Calculated properties

HISS+SOC predicts that a free-standing 2D crystal of Cu$_2$Sb$_2$S$_5$ has a work function of 6.6 eV. PBEsol predicts that the (010) face of Ti$_2$Pt$_3$ intermetallic (Cmcm) (4.7 Å film) has a work function of 4.6 eV. r2SCAN+D3(BJ) gives the (11-20) surface of Mg5Zn (P-6m2) (4.7 Å film) a work function of 3.6 eV. HSE12s gives the (010) face of La$_5$IrGa$_2$ intermetallic (Pbam) (6.0 Å film) a work function of 2.6 eV.